At the r2SCAN+SOC level, a neutral vacant gold site in AuRh₂Sc₅ (Fmmm) (32-atom cell) shows a DOS within ~0.4 eV of E_F of 0.877 states/eV per atom.

According to r2SCAN+D3(BJ), Ge substituting for P in NiAs-type AlP (P63/mmc) (1 in 24) has a DOS within ~0.4 eV of E_F of 0.173 states/eV per atom.

At the r2SCAN level, a neutral vacant strontium site (14-fold site) in Al₆Sr₅ (P6̄m2) (33-atom cell) shows a DOS within ~0.4 eV of E_F of 0.603 states/eV per atom.

At the r2SCAN level, a calcium substitutional on bismuth in BiLa₂O₂ (I4/mmm) (1 in 5) shows a DOS within ~0.4 eV of E_F of 0.075 states/eV per atom.

According to HSE06, a neutral vacant zinc site (site 2 of 2) in Sc₂SiZn₃ (Fmmm) (36-atom cell) has a DOS within ~0.4 eV of E_F of 0.417 states/eV per atom.

According to PBEsol, a neutral O vacancy (4-fold site) in HfVO4 (P2/c) (24-atom cell) has a DOS within ~0.4 eV of E_F of 0.348 states/eV per atom, a spin polarization near the Fermi level of 87.65 %, a total spin magnetic moment of the cell of 4 μB and a highest spin moment of any atom of 0.929 μB.

At the PBEsol level, a neutral Pd vacancy in CaYRhPd (F-43m) (32-atom cell) shows a DOS within ~0.4 eV of E_F of 0.463 states/eV per atom.

According to BEEF-vdW, Pb substituting for Mo in TaW6Mo (Cmmm) (1 in 4) has a DOS within ~0.4 eV of E_F of 0.467 states/eV per atom.

At the r2SCAN+SOC level, W substituting for Zr in YSc2ZrSb2 (I4mm) (1 in 5) shows a DOS within ~0.4 eV of E_F of 0.884 states/eV per atom.

According to HSE06, a neutral vacant fluorine site in AgF₆Te (Fm3̄m) (32-atom cell) has a DOS within ~0.4 eV of E_F of 0.129 states/eV per atom.

At the r2SCAN level, MnNi₅P (P4/mmm) shows a DOS within ~0.4 eV of E_F of 0.627 states/eV per atom, a spin polarization near the Fermi level of 5.94 % and a highest spin moment of any atom of 3.778 μB.

According to r2SCAN, a silver substitutional on rhodium (next to 12 Rh) in CoRh₇ (Fm3̄m) (1 in 28) (remark: not the ground state) has a DOS within ~0.4 eV of E_F of 1.129 states/eV per atom, a spin polarization near the Fermi level of -8.61 % and a highest spin moment of any atom of 2.361 μB.

According to LDA, HfS₄W (C2/m) has a DOS within ~0.4 eV of E_F of 0.496 states/eV per atom.

At the r2SCAN level, SnGe5Si5C (Cm) shows a DOS within ~0.4 eV of E_F of 0.101 states/eV per atom and an excess enthalpy over a mechanical mixture of Cm Sn₆Si₅C and Cm Ge₆Si₅C of 44.57 meV atom⁻¹.

According to LDA, BiIn₂Ni₆Sb (P6̄m2) has a DOS within ~0.4 eV of E_F of 0.615 states/eV per atom.

According to optB88-vdW, a tin substitutional on platinum in Cu3Au-type InPt₃ (1 in 24) has a DOS within ~0.4 eV of E_F of 0.533 states/eV per atom.

At the PBEsol level, a neutral vacant magnesium site (site 4 of 5) in In₃Mg₁₂Rh (P4/mmm) (32-atom cell) shows a DOS within ~0.4 eV of E_F of 0.440 states/eV per atom.

At the BEEF-vdW level, Pt₂Rh₂Ti₃ (C2/m) shows a DOS within ~0.4 eV of E_F of 0.879 states/eV per atom.

At the WC level, Ni substituting for Co in Cs2CoF6 (Fm-3m) (1 in 4) shows a DOS within ~0.4 eV of E_F of 0.370 states/eV per atom, a spin polarization near the Fermi level of -90.64 %, a total spin magnetic moment of the cell of 2.99 μB and a highest spin moment of any atom of 0.796 μB.

At the LDA level, ScCo2C (P6222) shows a DOS within ~0.4 eV of E_F of 0.888 states/eV per atom.

At the HSE12 level, a tantalum substitutional on vanadium in Si₆VW₂ (I4/mmm) (1 in 4) shows a DOS within ~0.4 eV of E_F of 0.170 states/eV per atom.

At the PBEsol level, an aluminum substitutional on zinc in Au₂SnSrZn (I4̄m2) (1 in 5) shows a DOS within ~0.4 eV of E_F of 0.449 states/eV per atom.

At the PBEsol level, a neutral interstitial oxygen atom in Cl₆CsMnV (P312) (27-atom cell) shows a DOS within ~0.4 eV of E_F of 0.539 states/eV per atom, a spin polarization near the Fermi level of 100 %, a total spin magnetic moment of the cell of 19 μB and a highest spin moment of any atom of 4.312 μB.

At the HSE06 level, Zr substituting for La in LaRuAsO (P4/nmm) (12.5% Zr) shows a DOS within ~0.4 eV of E_F of 0.159 states/eV per atom.

According to r2SCAN, In substituting for Sn (5-fold site) in SrRh2Sn2 (Cmme) (1 in 12) has a DOS within ~0.4 eV of E_F of 0.514 states/eV per atom.

At the r2SCAN+SOC level, a tantalum substitutional on yttrium in La₂MgY (P4mm) (1 in 8) (remark: doubtful: the cells may differ in a second way, such as a distortion that only some of them made, so their differences needn't come from the stated change) shows a DOS within ~0.4 eV of E_F of 1.150 states/eV per atom.

At the HSE06+D3(BJ) level, MoS₄Ta (P1) shows a DOS within ~0.4 eV of E_F of 0.332 states/eV per atom.

At the r2SCAN level, a neutral vacant barium site in Au₂BaGaSi (P4/nmm) (30-atom cell) shows a DOS within ~0.4 eV of E_F of 0.479 states/eV per atom.

At the PBEsol level, a neutral vacant hafnium site (site 2 of 2) in C₅Hf₄V (R3̄m) (30-atom cell) shows a DOS within ~0.4 eV of E_F of 0.283 states/eV per atom.

According to N12, a neutral F interstitial in GaB2As2Sb (Cm) (30-atom cell) (remark: doubtful: the average over energy may be far from the value at the Fermi level itself, and can even change the other way) has a DOS within ~0.4 eV of E_F of 0.089 states/eV per atom.

At the GAM level, AgAl (Pm3̄m) (remark: doubtful) shows a DOS within ~0.4 eV of E_F of 0.430 states/eV per atom.

At the HSE06 level, neutral palladium on the zinc site (8-fold site) in HfPdZn₄ (P4/mmm) (24-atom cell) shows a DOS within ~0.4 eV of E_F of 0.383 states/eV per atom.